Calculated properties

r2SCAN with HSE06 band edges gives a Mg-site vacancy (VMg) in Mg2SeS (R-3m) (in the growth regime where the defect forms most readily) a ΔEf(q = +2) with the Fermi energy at the VBM of 1.10 eV, a ΔEf(q = -1) with the Fermi energy at the VBM of 2.25 eV and a ΔEf(q = -2) with the Fermi energy at the VBM of 2.97 eV.
r2SCAN with HSE06 band edges predicts that an Al-site vacancy (VAl) in sillimanite (Al2SiO5) (4a site at x = 0, y = 0, z = 0, growth conditions giving the lowest defect formation energy) has a ΔEf(q = +2) with the Fermi energy at the VBM of 5.55 eV, a ΔEf(q = +1) with the Fermi energy at the VBM of 6.31 eV, a ΔEf(q = -2) with the Fermi energy at the VBM of 10.72 eV and a ΔEf(q = -3) with the Fermi energy at the VBM of 14.77 eV.
r2SCAN with HSE06 band edges gives Sn-site Sb (SbSn) in Ag2MgSnS4 (I-4) (in the growth regime where the defect forms most readily) a ΔEf(q = +1) with the Fermi energy at the VBM of -0.26 eV, a ΔEf(q = 0) with the Fermi energy at the VBM of 0.89 eV and a ΔEf(q = -1) with the Fermi energy at the VBM of 2.57 eV.
r2SCAN with HSE06 band edges predicts that Dy on Cu's site in ilmenite-type CuVO3 (R-3) (in the growth that favours it most) (remark: further charges may be stable) has a ΔEf(q = +2) with the Fermi energy at the VBM of 0.24 eV, a ΔEf(q = +1) with the Fermi energy at the VBM of 1.61 eV and a ΔEf(q = 0) with the Fermi energy at the VBM of 3.04 eV.